Computed values

1. a-InGaZnO4 (cooling rate 270 K/ps), O atom (bonded to 2 In and 1 Ga; 2.52 Å from the defect) at an O vacancy holding one H (charge +1; as H on metal; the missing O was bonded to 2 In and 2 Ga; nearest metals Ga at 1.8 Å, In at 2.1 Å, Ga at 2.3 Å, In at 2.5 Å and In at 3.6 Å): LAK on r2SCAN geometries (remark: such values missed their lab check; a learned potential made the glass) quadrupole coupling C_Q of ¹⁷O 5.07 MHz